Calculated properties

amorphous In-Ga-Zn oxide (In:Ga:Zn = 1:2:1), Ga atom (bonded to 4 O; 3.95 Å from the defect) at an O vacancy (charge 0; the missing O was bonded to 3 In; nearest metals In at 1.8 Å, In at 2.0 Å, In at 2.6 Å, Ga at 3.4 Å and Ga at 4.0 Å)
functional: HSE06 on r2SCAN geometries
remark: such values missed their lab check; a learned potential made the glass; includes a lasting rearrangement of the glass
quadrupole coupling C_Q of ⁷¹Ga: -9.9 MHz